Simulation summary

Q: What does PET-MAD-S 1.6 (machine-learned potential) give for Pd4SiP (I41/amd)?
A: The mean atomic volume is 15 Å3/atom.

Q: What does BLYP give for InMoO4 (P21/c)?
A: The magnetic moment per atom is 0.1 Bohr magnetons per atom.

Q: What does HSE06 give for a (100) slab of AuBaBi2Pt (P21/m) (film 10.0 angstroms in thickness)?
A: The D(E) averaged from about 0.2 eV below to about 0.2 eV above EF is 0.331 states/eV per atom.

Task: estimate the r²SCAN+SOC result for a (010) slab of AuS2Sb (P-1) (film 11.6 angstroms in thickness) (remark: doubtful: it includes the strain energy of another functional's geometry).
Answer: specific surface energy 0.3 J m-2